Simulation summary

1. interstitial H in amorphous InGaZnO4: hybrid DFT (HSE06) (remark: a learned potential made the glass; not checked against measurements; leaves out levels buried in the valence band; some of its traps are shallow in r2SCAN, and may ionise in a larger cell) standard deviation over sites of the filled Kohn-Sham defect level (charge -1, as a hydroxyl beside two trapped electrons) 0.49 eV